DFT results

At the r2SCAN+rVV10 level, Sr on In's site in zinc-blende InP in F-43m shows a Sr–P nearest-neighbour bond length for charge +1 of 2.89 Å, a distance of the Sr atom from the lattice site, charge +1 of 1.15 Å, a Sr–P nearest-neighbour bond length for charge 0 of 2.80 Å, a distance of the Sr atom from the lattice site, charge 0 of 0.82 Å, a Sr–P nearest-neighbour bond length for charge -1 of 2.80 Å and a distance of the Sr atom from the lattice site, charge -1 of 0.60 Å.